Simulation summary

Compound; Symmetry; System; Theory; Remark; Magnetic moment [μ_B/atom]; lab value
LiAgNi2O4; P2/m; -; SCAN; -; 0.25; -
Fe3Si; Pm-3m; on the lattice of Fe3Ge; r2SCAN; -; 1.95; unstrained Fe3Si (D0_3, Fm-3m): saturation moment per atom 1.27 μB (6.5 K, bulk, prepared at 800 C)
BaSr4V5O15; P4/mmm; -; PBE+U; -; 0.20; -
Co2MoAl; Fm-3m; -; PBEsol; -; 0.62; -
cubic iron trifluoride; No. 221; -; LDA; -; 1.16; -
FeHg2F6; No. 164; -; r2SCAN; -; 0.49; -
IrCoNiAl; No. 216; -; PW91; -; 0.55; -
austenite (elemental iron); -; -; PBEsol; not the ground state; 0.40; Fe (fcc, Fm-3m): saturation moment per atom 2.5 μB (film, metastable fcc, epitaxial, high-spin, lattice constant 3.65 A)
fcc nickel; -; -; LDA; -; 0.61; saturation moment per atom 0.6 μB (bulk value)
Mg2Mn2Ni11In7; No. 12; -; PBE; -; 0.38; -
VTiNbO6; Cm; +1.5% biaxial strain in the (001) plane; r2SCAN; -; 0.22; -
MnFeCo6; No. 225; -; PBE; -; 1.74; -
Mg2Mn9GaO16; No. 160; -; r2SCAN; -; 1.36; -
FePt2Ni; No. 47; +2.4% axial strain along [001] at fixed cross-section; PBEsol; -; 1.04; -
D019 MoCo3; -; -; PBE; -; 0.23; -
MnFePtNi; No. 47; +3% axial strain along [100] at fixed cross-section; LDA; -; 1.72; -
Fe2CoPtNi4; No. 25; +4.5% axial strain in the [010] direction; PBEsol; -; 1.28; -
Fe5Pt3Ni4; No. 6; under biaxial strain of +2.4% in the (001) plane; PBEsol; -; 1.46; -
cubic monostrontium ruthenate; -; -; revTPSS; -; 0.00; SrRuO3 (Pnma): saturation moment per atom 0.32 μB
Eu3PdNiAg; P21/m; -; PBE+U; -; 3.57; -
Mn3SeO6; No. 146; -; PBE; -; 0.70; -
SrAuMnAs2; No. 119; applied [001]–[100] shear of +5.4%; PBEsol; -; 0.80; -
CoTiF6; Fm-3m; -; PBEsol; not the ground state; 0.38; -
MnFe2Ni3; No. 12; -2% axial strain in the [100] direction; PBEsol; -; 1.25; -